Calculated properties

thermal ALD MoSi2 (substrate: hexagonal MoSi2(10-11), termination: Si, pulse order: MoBr4, SiH3CH3) (doses: 10 Pa for 2 s then 100 Pa for 10 s, with 5 s purges) was studied in a mean-field microkinetic model on rev-vdW-DF2 (worse than guessing on published processes) (remark: this model missed its lab check; growth from the precursor alone may be false; some by-products' volatility is assumed; saturation is unsure, as dense layers rebuild the surface; self-limited growth, off the film's composition, with solid C favoured; the amount may depend on the film's assumed reach), where its net Mo growth per cycle at 400 °C equals 7.8 atoms/nm² and its net Si growth per cycle at 400 °C equals 1.8 atoms/nm².